Computed values

1. cubic platinum (space group Fm-3m), atomic sulfur adsorbed on the (111) surface, S in an hcp hollow at the {100}-microfaceted (A) step of unreconstructed (557), coordinated to 2 step-edge Pt and 1 terrace Pt, terrace width 13.6 Å, S spacing 8.3 Å along the step: r²SCAN+rVV10 on rescaled PBEsol geometries (remark: not checked against measurements) E − E(most stable terrace site) -0.12 eV
2. cubic copper (space group Fm-3m), atomic oxygen adsorbed on the (111) surface, O in a mid-terrace hcp site on unreconstructed vicinal (332), coordinated to 3 terrace Cu, close-packed B-type steps (triangular microfacet), terrace width 11.7 Å, one O per 7.6 Å of step: RPBE on rescaled PBEsol geometries (remark: not checked against measurements) E − E(most stable terrace site) 0.08 eV
3. cubic molybdenum (space group Im-3m), atomic chlorine adsorbed on the (110) surface, surface: vicinal (5 4 -1) (no reconstruction), step-edge direction: [1-11], terrace width: 11.5 Å, coverage: 1 Cl per 8.1 Å of step, adsorption site: step, coordination: 2 step-edge Mo: r²SCAN+rVV10 on rescaled PBEsol geometries (remark: not checked against measurements) E − E(most stable terrace site) -0.38 eV
4. Ag (space group Fm-3m), adsorbed atomic S on the (111) surface, unreconstructed, with the B step (close-packed, with a triangular microfacet), on the vicinal (332) surface with terraces 13.2 Å wide, one S per 8.6 Å of step, with S at the step, in an fcc hollow, bonded to 2 Ag of the step's edge and 1 Ag of the terrace: RPBE on rescaled PBEsol geometries (remark: not checked against measurements) E − E(most stable terrace site) -0.12 eV
5. Ru (space group P63/mmc), adsorbed atomic O on the (0001) surface, unreconstructed, with the B step (close-packed, with a triangular microfacet), on the vicinal (01-19) surface with terraces 10.5 Å wide on average, between A and B steps in turn, one O per 8.1 Å of step, with O at the step, bonded to 2 Ru of the step's edge: r²SCAN+rVV10 on rescaled PBEsol geometries (remark: not checked against measurements) E − E(most stable terrace site) -0.08 eV
6. cubic rhodium (space group Fm-3m), atomic oxygen adsorbed on the (111) surface, O in an hcp hollow at the {100}-microfaceted (A) step of unreconstructed (557), coordinated to 2 step-edge Rh and 1 terrace Rh, terrace width 13.1 Å, O spacing 8.0 Å along the step: RPBE on rescaled PBEsol geometries (remark: not checked against measurements) E − E(most stable terrace site) -0.12 eV